DFT results

We ran r²SCAN on Sc7Ga3N2 (Cmmm) and found that its a-axis length is 4.382 Å, its cell length b is 21.98 Å and its cell parameter along the c axis is 4.284 Å.
We ran HSE on O_N in pyrite-type PdN2 (1 in 32) (remark: doubtful: it includes the strain energy of another functional's geometry) and found that its energy of substitution is -0.3 eV.
When Ti3Zr2C2N3 (#12) is calculated with MACE-MPA-0 (machine-learned potential), the atomic volume is 11 Å3/atom.
When a (001)-oriented surface of Au3CuIn (#14) (16.6 Å film) is calculated with r²SCAN, the average distance from each atom to its closest neighbor is 2.673 Å, the slab thickness between the outermost nuclei is 15.62 Å and the minimum atomic pair distance r_min is 2.569 Å.